DFT results

With BEEF-vdW + harmonic transition-state theory on rescaled rev-vdW-DF2 geometries and vibrations, we obtain for penetration of atomic oxygen into the aluminum-terminated (100) surface of NiAl (1.5 oxygen atoms nm⁻², surface to subsurface (depth ≤ 2.15 Å), most stable site in each region) (remark: not checked against measurements; run without spin, though it may be magnetic) a decimal logarithm of the rate constant k in reciprocal seconds at 200 °C of -24.0, a decimal logarithm of the rate constant k in reciprocal seconds at 300 °C of -17.5 and a decimal logarithm of the rate constant k in reciprocal seconds at 400 °C of -13.0.

With transition-state theory on r2SCAN+rVV10, we obtain for the reaction Si-O + H2 → Si-H + H-O of one molecule with one Si-O bond in bond-switch-generated a-SiO2 of normal density (attack on Si bonded to 4 O, cleaving one typical 1.62 Å bond to O that bridges 2 Si at 127°) (remark: not checked against measurements; the glass is a bond-switching model; may be several orders of magnitude too high; no tunnelling or back reaction) a log10(k/s⁻¹) at 25 °C, with the molecule already next to the bond of -34.8 and a log10 per-bond rate (s⁻¹, equilibrated with 1 bar of gas, 25 °C) of -39.8.

With RPBE + harmonic transition-state theory on rescaled rev-vdW-DF2 geometries and vibrations, we obtain for outward diffusion of F at the Cu(100) surface (the most weakly bound atom of an adsorbed layer of 5.1 F atoms/nm² (3 per cell), with the others left on the surface, from its most stable site 2.15 to 4.3 Å deep to that on the surface) (remark: not checked against measurements; metastable, as a structure with another adatom moved lies lower; a lower route may have been missed; a lower minimum on the inner side makes the barrier from there higher; the saddle leads to a state with another adatom moved) a decimal logarithm of the rate constant k in reciprocal seconds at 200 °C of 10.2, a decimal logarithm of the rate constant k in reciprocal seconds at 300 °C of 10.6 and a decimal logarithm of the rate constant k in reciprocal seconds at 400 °C of 10.9.